MgCdIn4O8 (space group F-43m) was studied in MACE-MPA-0+D3(BJ) (machine-learned potential), where its arithmetic mean of the Voigt and Reuss shear moduli equals 49.62 GPa, its VRH Young's modulus equals 132.3 GPa, its elastic stiffness constant C$_{11}$ equals 176.5 GPa, its elastic stiffness constant C$_{12}$ equals 109.5 GPa and its elastic stiffness constant C$_{44}$ equals 64.55 GPa. Pb$_2$SeS (space group #123) was studied in PET-OMat-S (machine-learned potential), where its arithmetic mean of the Voigt and Reuss shear moduli equals 24.49 GPa, its VRH Young's modulus equals 63.40 GPa, its energy relative to the composition-weighted average of PbS and PbSe in their Fm$\bar{3}$m forms equals 13.27 meV/atom, its ν$_H$ equals 0.294, its v$_L$ (polycrystal) equals 3.320 km/s and its polycrystalline transverse sound velocity equals 1.792 km/s. ZnPdSr$_2$Si$_6$ (space group #8) was studied in PET-OMat-S (machine-learned potential), where its arithmetic mean of the Voigt and Reuss shear moduli equals 34.65 GPa and its VRH Young's modulus equals 89.81 GPa. Within PET-MAD-S 1.6 (machine-learned potential), CdZn$_2$F$_2$Br$_4$ (space group #139) is found to have an arithmetic mean of the Voigt and Reuss shear moduli of 15.61 GPa, a VRH Young's modulus of 41.32 GPa, an elastic stiffness constant C$_{11}$ of 60.24 GPa, an elastic stiffness constant C$_{12}$ of 24.16 GPa, an elastic stiffness constant C$_{13}$ of 16.33 GPa and an elastic stiffness constant C$_{33}$ of 131.5 GPa. Within PET-OMAD-S (machine-learned potential), zinc-blende GaAs (space group #216) is found to have an arithmetic mean of the Voigt and Reuss shear moduli of 37.52 GPa, a VRH Young's modulus of 94.09 GPa, an elastic stiffness constant C$_{11}$ of 97.14 GPa, an elastic stiffness constant C$_{12}$ of 46.93 GPa, an elastic stiffness constant C$_{44}$ of 49.13 GPa and a ν$_H$ of 0.254. Experiment gives GaAs (F-43m) a shear modulus of 48.7 GPa, a Young's modulus of 117 GPa, a C11 of 118 GPa (293 K), a C12 of 53.8 GPa (zinc blende, 300 K), a C44 of 59.4 GPa (zinc blende) and a Poisson's ratio of 0.24. Within bond-order (force field), Cd$_4$TeSe$_3$ (space group #215) is found to have an arithmetic mean of the Voigt and Reuss shear moduli of 16.27 GPa, a VRH Young's modulus of 43.19 GPa, an energy relative to the composition-weighted average of CdTe and CdSe in their F$\bar{4}$3m forms of 4.682 meV/atom, a ν$_H$ of 0.328, a v$_L$ (polycrystal) of 3.304 km/s and a polycrystalline transverse sound velocity of 1.673 km/s. GaIn$_2$Sb$_3$ (space group #6) was studied in DFT (PBE) (remark: doubtful), where its arithmetic mean of the Voigt and Reuss shear moduli equals 19.53 GPa, its VRH Young's modulus equals 50.20 GPa, its ν$_H$ equals 0.285 and its calculated Vickers hardness (empirical relation) equals 2.950 GPa. TiSiC$_2$ (space group #186) was studied in MACE-MPA-0 (machine-learned potential), where its arithmetic mean of the Voigt and Reuss shear moduli equals 60.17 GPa, its VRH Young's modulus equals 161.2 GPa, its elastic stiffness constant C$_{11}$ equals 277.9 GPa, its elastic stiffness constant C$_{12}$ equals 167.9 GPa, its elastic stiffness constant C$_{13}$ equals 96.20 GPa and its elastic stiffness constant C$_{33}$ equals 248.8 GPa. Within PET-OMat-S+D3(BJ) (machine-learned potential), GaInSe$_2$ (space group #6) is found to have an arithmetic mean of the Voigt and Reuss shear moduli of 15.56 GPa and a VRH Young's modulus of 39.74 GPa. Within MACE-MPA-0+D3(BJ) (machine-learned potential), Ti2N2O (space group Cmc21) is found to have an arithmetic mean of the Voigt and Reuss shear moduli of 23.40 GPa and a VRH Young's modulus of 55.85 GPa. Within PET-OMat-S (machine-learned potential), NiPdSi$_2$ (space group #4) is found to have an arithmetic mean of the Voigt and Reuss shear moduli of 22.04 GPa, a VRH Young's modulus of 63.16 GPa, a ν$_H$ of 0.433, a v$_L$ (polycrystal) of 5.135 km/s, a polycrystalline transverse sound velocity of 1.768 km/s and a Debye temperature from elastic constants of 254.3 K. Si$_7$Ge (space group #215) was studied in GFN1-xTB (tight binding), where its arithmetic mean of the Voigt and Reuss shear moduli equals 44.85 GPa, its VRH Young's modulus equals 113.8 GPa, its mixing energy relative to Ge and Si in the Fd$\bar{3}$m structure equals -53.80 meV/atom, its ν$_H$ equals 0.269, its calculated Vickers hardness (empirical relation) equals 6.772 GPa and its v$_L$ (polycrystal) equals 7.520 km/s. SnSiO4 (space group C2221) was studied in MACE-MPA-0 (machine-learned potential), where its arithmetic mean of the Voigt and Reuss shear moduli equals 19.84 GPa, its VRH Young's modulus equals 44.30 GPa and its highest Gamma-point phonon wavenumber of the calculated cell equals 990.0 cm-1. Within DFT (PBEsol), GaIn$_5$Sb$_6$ (space group #6) is found to have an arithmetic mean of the Voigt and Reuss shear moduli of 15.46 GPa and a VRH Young's modulus of 41.49 GPa. HfIn$_3$Sc$_3$MgO$_{12}$ (space group #5) was studied in MACE-MPA-0+D3(BJ) (machine-learned potential), where its arithmetic mean of the Voigt and Reuss shear moduli equals 27.03 GPa, its VRH Young's modulus equals 74.69 GPa, its highest Gamma-point phonon wavenumber of the calculated cell equals 753.4 cm-1, its ν$_H$ equals 0.382, its v$_L$ (polycrystal) equals 5.315 km/s and its polycrystalline transverse sound velocity equals 2.326 km/s. SnGeSi$_4$O$_{12}$ (space group #5) was studied in rigid-ion Morse (force field), where its arithmetic mean of the Voigt and Reuss shear moduli equals 23.53 GPa, its VRH Young's modulus equals 55.97 GPa, its highest Gamma-point phonon wavenumber of the calculated cell equals 1039 cm-1, its energy relative to the composition-weighted average of GeSi$_2$O$_6$ and SnSi$_2$O$_6$ in their C2 forms equals 6.655 meV/atom, its ν$_H$ equals 0.189 and its v$_L$ (polycrystal) equals 4.378 km/s.